DFT results

1. bare W(110), reaction Mo(CO)6 → Mo(CO)5* + CO* at a full inhibitor layer of 1-hexyne (bound by BuCCH → C6H9* + ½ H2; 5.4 per nm²), less one molecule per cell,, 1.48 nm² cell, gas at 10 Pa: transition-state theory on optB88-vdW//r²SCAN+rVV10 (remark: not checked against measurements; a structure isn't fully relaxed; an upper limit; from a constrained structure, not a true saddle; its electronic state is in doubt; other bonds change too; the top may be a constrained point on the way into the layer; the true top may be higher; with estimated vibrations) Arrhenius activation energy of the reaction from the adsorbed state at 250 °C 2.30 eV, log10(k/s⁻¹) from the adsorbed state at 250 °C -12.1
2. 3C-SiC, silver replacing silicon: HSE06 (remark: a charge may not be stable) lowest stable charge state q -2 e
3. isolated neutral Pd–Cs diatomic system, lowest-energy state found, with respect to the isolated atoms: scalar-relativistic CCSD(T) (remark: not checked against measurements) pair interaction energy at an interatomic distance of 1.2 Å 112.0 eV, pair interaction energy at an interatomic distance of 1.3 Å 70.86 eV, pair interaction energy at an interatomic distance of 1.4 Å 44.87 eV, pair interaction energy at an interatomic distance of 1.5 Å 28.19 eV, pair interaction energy at an interatomic distance of 1.6 Å 17.37 eV, pair interaction energy at an interatomic distance of 1.8 Å 5.761 eV
4. gas-phase dissociation HfCl3(acac)⁺ → HfCl3 + acac⁺ (rearranged), acac: acetylacetonato: ωB97M-V//ωB97X-D3(BJ) (remark: not checked against measurements) dissociation energy (T = 0 K) 4.69 eV
5. the aqueous equilibrium [Al(C5H7O2)(H2O)4]²⁺ + C5H7O2⁻ ⇌ [Al(C5H7O2)2(H2O)2]⁺ + 2 H2O, ligand, in any protonation state: acetylacetonate: r²SCAN-D4/SMD//B3LYP-D4 with no outer waters (remark: the same calculation in ωB97M-V/SMD missed its lab check; the method's mean absolute error on like measurements is 8.8 log units) log10 of the stability constant at 25 °C 20.2
6. dried non-crystalline SiO₂ with strained, surface-exposed Si and free OH at an areal density of 1.4 nm⁻², N atom (bonded to 3 C; one of 2 alike) of intact adsorbed 1,3-dimethylimidazol-2-ylidene, adsorption density 0.69 nm⁻²: r²SCAN ΔSCF on r²SCAN+rVV10 geometries (remark: not checked against measurements; one small patch, and a learned potential made the glass; the surface is metastable, as it has a lower form) core-level N 1s binding-energy shift (relative to N bonded to 3 C in gaseous IMe) 1.66 eV, initial-state part of the N 1s shift (relative to N bonded to 3 C in gaseous IMe) 2.45 eV, final-state (screening) part of the N 1s shift (relative to N bonded to 3 C in gaseous IMe) -0.79 eV
7. abstraction NbBr₅(g) + H(g) → NbBr₄(g) + HBr(g): ωB97X-D3(BJ) reacting Nb-Br bond length in reactant 1 2.45 Å, Mayer's bond order for the reacting niobium-bromine bond in the first-listed reactant 1.16, Hirshfeld partial charge on the Nb atom of the first reactant 0.61 e
8. hydroxylated monoclinic ZrO2(-111), with 4.5 bridging OH per nm², H2O adsorbed on a full inhibitor layer of acetic acid (bound by AcOH + OH* → C2H3O2* + H2O; 4.5 per nm²), 1.33 nm² cell: transition-state theory on optB88-vdW//r²SCAN+rVV10 (remark: r2SCAN+rVV10 missed its lab check on layers' densities and losses) activation energy for molecular desorption from the Arrhenius equation at 250 °C 1.05 eV, log10(k_des/s⁻¹) for molecular desorption at 150 °C 3.9, log10(k_des/s⁻¹) for molecular desorption at 250 °C 6.3, log10(k_des/s⁻¹) for molecular desorption at 350 °C 7.9, log10(k_des/s⁻¹) for molecular desorption at 450 °C 9.1
9. decomposition of chemisorbed or physisorbed SiH₂ to surface-bound SiH and H on Ni/Si-terminated NiSi(111): harmonic transition-state theory on r²SCAN+rVV10//rev-vdW-DF2 (remark: the same calculation in rev-vdW-DF2 missed its lab check on barriers; the saddle has no imaginary mode on a rigid slab; the surface itself rearranges) log₁₀ of the forward rate constant kf (s⁻¹) at 200 °C 10.1, log₁₀ of the forward rate constant kf (s⁻¹) at 300 °C 10.5, log₁₀ of the forward rate constant kf (s⁻¹) at 400 °C 10.8, log10(k_rev/s⁻¹) at 300 °C, per site at unit coverages 0.5
10. amorphous mixed oxide of indium, gallium and zinc in the atomic proportions 1:3:2, Ga atom (neighbours O at 1.80, 1.82 and 1.85 Å; H at 1.67 Å; nearest metal Ga at 2.83 Å; 1.67 Å from the defect) at an O vacancy holding one H (charge +1; as H on metal; the missing O was bonded to 2 Ga and 1 Zn; nearest metals Ga at 2.0 Å, Ga at 2.0 Å, Zn at 2.9 Å, Ga at 3.2 Å and Ga at 3.3 Å): LAK ΔSCF on r²SCAN geometries (remark: not checked against measurements; a learned potential made the glass; without the cell's charged background, about 0.2 eV higher per unit of positive charge) Ga 2p core-level binding energy shift relative to the Ga average in the defect-free film 0.66 eV
11. orthorhombic HfO₂ in Pca2₁, selenium replacing oxygen, Wyckoff 4a site, coordinated by 3 Hf and 1 O, mean neighbour distance 2.21 Å: HSE06 (remark: the host's gap may be too narrow) (4+/2+) transition level above the valence band 1.38 eV, (4+/2+) transition level below the conduction band 4.70 eV, (2+/0) transition level above the valence band 2.07 eV, (2+/0) transition level below the conduction band 4.00 eV
12. H at an interstitial site in amorphous In-Zn oxide (In:Zn = 5:1 at. ratio), realization no. 2 of the 174-atom cell: r²SCAN (remark: a learned potential made the glass; not checked against measurements) all-O-site mean energy relative to the global minimum found, q = +1 0.76 eV, standard deviation of the O-site energies, all sites, +1 charge state 0.33 eV
13. gaseous CoFCl2⁺, rearranged, cation of: dichlorofluorocobalt: ωB97M-V//ωB97X-D3(BJ) spin degeneracy of the electronic ground state 4
14. glassy Si₃N₄: DD-PBE0 on r²SCAN+rVV10 cells (remark: a learned potential made the glass) calculated band gap including tail states 4.98 eV
15. decomposition of surface-bound MoO₂Cl₂ to surface-bound MoOCl₂ and O on Mo(110) with 7.1 coadsorbed NH per nm², lateral cell area: 1.12 nm²: RPBE//rev-vdW-DF2 (remark: the layer has a lower arrangement that the search missed; the layer rearranges into a higher form than its reference, and a lower one may exist; the search may have missed a lower arrangement of the layer) transition-state energy referenced to the vapour-phase reactant -1.72 eV, TS energy shift, covered minus clean surface, gas-referenced 1.08 eV
16. gas-phase EI fragmentation pathway SbFBr + e⁻ → SbBr + F⁺ + 2e⁻: ωB97M-V//ωB97X-D3(BJ) (remark: not checked against measurements) thermochemical threshold at 0 K 21.74 eV